Formula & Space group & System & Theory & Calculated smallest direct gap [eV] \\
\hline
cubic Sc$_3$InN$_4$ & Pm-3m, no. 221 & - & B3LYP & 2.239 \\
HfSn2S5Se & - & sheet, -1.5% biaxial strain in its plane & SCAN & 1.587 \\